| Compound | Symmetry | Case | Method | Remark | Result |
|---|---|---|---|---|---|
| W2MoS3Se3 | - | bromine dopant on a sulfur site (BrS) (site 2 of 3) in a sheet, on 1 of 9 sublattice sites | DFT-r2SCAN | - | M_tot per cell 1 μB; max. atomic spin moment ms 0.489 μB |
| Ga2TeSe | - | nanosheet | PET-OMAD-S+D3(BJ) (machine-learned potential) | - | mean in-plane stiffness (2D Young's modulus) 62.68 N/m |
| Al2PAs | P3m1 | (11-20) surface, 9.9 Å film | DFT-HSE06 | - | VBM depth below vacuum 6.02 eV |
| dihafnium sulfide (Hf2S) | P6_3/mmc | (10-10) face, 8.7-Å-thick slab | DFT-PBEsol | - | specific surface energy 2.25 J/m^2 |
| L12 TiZn3 | - | - | DFT-PBE | - | mean density of states in a window of roughly ±0.2 eV centred on EF 0.771 states/eV per atom; average Fermi velocity 3.598 10⁵ m/s |
| CaAl2Si2 | P-3m1 | arsenic dopant on a silicon site (AsSi), on 1 of 12 sublattice sites | DFT-PBEsol | - | length of lattice vector a 4.148 Å; unit-cell edge length c 6.954 Å; mean dopant–neighbour distance over the 4 closest atoms 2.586 Å; volumetric strain based on volume per atom 0.080 % |
| Sr3TiMoO8 | R3m | - | DFT-PBEsol | doubtful | hole effective mass mh* harmonically averaged over directions 1.497 m_0 |
| NbWS4 | P-6m2 | tantalum dopant on a niobium site (TaNb), with 25% tantalum | PBE+D3(BJ) | - | mean density of states in a window of roughly ±0.4 eV centred on EF 0.350 states/eV per atom |
| Al2Ga2P3As | Amm2 | - | PET-MAD-S 1.6+D3(BJ) (machine-learned potential) | - | formation energy -0.59 eV/atom |
| NaLiSb2Se4(010) surface | Cm | 8.6-Å-thick slab | SCAN | - | calculated direct band gap 0.454 eV |
| indium(III) nitride (InN) | - | (11-20) face, 5.3-Å-thick slab | DFT-PBEsol | - | specific surface energy 1.49 J/m^2 |
| La8O4SeS7 | Pm | - | DFT-PBEsol | - | formation energy -2.72 eV/atom |